Simulation summary

We ran r²SCAN with semicore states on a Zn atom (bonded to 4 O at 1.91 to 2.09 Å) in amorphous ternary oxide containing indium and zinc in a mole ratio of 1 to 5 (defect-free, quenched sample 6) (remark: such values missed their lab check; a learned potential made the glass) and found that its C_Q (e²qQ/h) of ⁶⁷Zn is 37.8 MHz. We ran LAK on r²SCAN geometries on a Zn atom (bonded to 4 O; to 5 O without the defect; 2.67 Å from the defect) at an O vacancy (charge +2; the missing O was bonded to 2 In, 1 Ga and 1 Zn; nearest metals In at 2.3 Å, In at 2.6 Å, Zn at 2.7 Å, Ga at 2.7 Å and In at 3.4 Å) in amorphous InGaZnO_x (In/Ga/Zn molar ratio 2/3/1) (remark: such values missed their lab check; a learned potential made the glass) and found that its C_Q (e²qQ/h) of ⁶⁷Zn is -26.5 MHz. We ran LAK on r²SCAN geometries on a Zn atom (bonded to 4 O; 3.91 Å from the defect) (the lower in coupling of 2 such) at an O vacancy (charge +2; the missing O was bonded to 1 Ga and 3 Zn; nearest metals Ga at 2.1 Å, Zn at 2.3 Å, Zn at 2.4 Å, Zn at 2.5 Å and Zn at 3.2 Å) in amorphous Ga-Zn oxide (Ga:Zn = 1:2) (remark: such values missed their lab check; a learned potential made the glass) and found that its C_Q (e²qQ/h) of ⁶⁷Zn is -9.3 MHz. When a Zn atom (bonded to 4 O and 1 H; to 4 O without the defect; 1.72 Å from the defect) at interstitial H (charge -1; as H on metal; nearest metals Zn at 1.6 Å, Zn at 1.7 Å, In at 3.1 Å, In at 3.4 Å and Zn at 3.4 Å) in amorphous InGaZnO_x (In/Ga/Zn molar ratio 5/1/6) is calculated with DFT (r2SCAN) (remark: such values missed their lab check; a learned potential made the glass; usually not the lowest form at this charge; includes a lasting rearrangement of the glass), the C_Q (e²qQ/h) of ⁶⁷Zn is -13.3 MHz and the η_Q is 0.64. We ran DFT (r2SCAN) on a Zn atom (bonded to 4 O; 3.47 Å from the defect) at interstitial H (charge -1; as a hydroxyl; nearest metals Zn at 2.5 Å, Ga at 2.5 Å, Zn at 2.5 Å, Ga at 2.7 Å and Zn at 3.0 Å) in amorphous In-Ga-Zn oxide (In:Ga:Zn = 1:3:6) (remark: such values missed their lab check; a learned potential made the glass; metals trap two of the electrons, and in HSE06 such forms are almost never as stable as charge +1; includes a lasting rearrangement of the glass) and found that its C_Q (e²qQ/h) of ⁶⁷Zn is 27.6 MHz and its η_Q is 0.86. When a Zn atom (bonded to 5 O; to 4 O without the defect; 2.63 Å from the defect) at an O vacancy holding two H (charge 0; as two H on metals; the missing O was bonded to 2 In and 2 Zn; nearest metals Zn at 1.9 Å, In at 2.4 Å, Zn at 2.6 Å, In at 2.8 Å and Zn at 3.0 Å) in amorphous ternary oxide containing indium and zinc in a mole ratio of 1 to 2 is calculated with DFT (r2SCAN) (remark: such values missed their lab check; a learned potential made the glass), the C_Q (e²qQ/h) of ⁶⁷Zn is -24.8 MHz and the η_Q is 0.87. We ran LAK on r²SCAN geometries on a Zn atom (bonded to 4 O at 1.88 to 1.99 Å) in amorphous InGaZnO_x (In/Ga/Zn molar ratio 5/1/3) (defect-free, quenched sample 5) (remark: such values missed their lab check; a learned potential made the glass) and found that its C_Q (e²qQ/h) of ⁶⁷Zn is -18.9 MHz. We ran HSE06 on r²SCAN geometries on a Zn atom (bonded to 3 O; to 4 O without the defect; 3.24 Å from the defect) at interstitial H (charge -1; as H on metal; nearest metals Zn at 1.6 Å, Ga at 1.7 Å, Ga at 3.1 Å, Zn at 3.2 Å and Zn at 3.4 Å) in amorphous ternary oxide containing gallium and zinc in a mole ratio of 1 to 5 (remark: such values missed their lab check; a learned potential made the glass; usually not the lowest form at this charge) and found that its C_Q (e²qQ/h) of ⁶⁷Zn is 59.6 MHz.